Crystal & Symmetry & Case & Method & Result \\
\hline
W3Ta2NbAl2 & Pm & - & PET-OMat-S (machine-learned potential) & average volume per atom 16.6 A^3/atom \\
cubic RuLaRbCsO$_{6}$ & F$\bar{4}$3m & - & MACE-MPA-0 (machine-learned potential) & bulk elastic modulus 94 GPa \\
trigonal Al$_{2}$LuLaO$_{6}$ & P$\bar{3}$m1 & external pressure of 5 GPa & PBEsol & average volume per atom 12.0 A^3/atom \\
trigonal PbAl$_{4}$ & P$\bar{3}$m1 & - & PBEsol & lowest ω$_{opt}$(Γ) (< 0 if imaginary) 13.62 cm⁻¹ \\